Computed values

DFT-r2SCAN gives a Co4HfZrSi4(010) slab (C2/m, no. 12) (7.4 Å slab) a density of states within about 0.2 eV of the Fermi energy of 0.904 states/eV per atom. r²SCAN+D4 predicts that a (001)-oriented film of MgCuAl2 (roughly 11 Å in thickness, outermost Al sites occupied by Ga) (remark: doubtful) has a density of states within about 0.2 eV of the Fermi energy of 0.446 states/eV per atom. DFT-PBE gives the (001) surface of Pt2Pd3 (Immm) (13.9 Å film) a density of states within about 0.2 eV of the Fermi energy of 2.085 states/eV per atom. DFT-PBEsol predicts that a (10-10)-oriented film of AuCdSn2 (≈12-Å-thick layer, indices in the ordered crystal's lattice basis) has a density of states within about 0.2 eV of the Fermi energy of 0.386 states/eV per atom.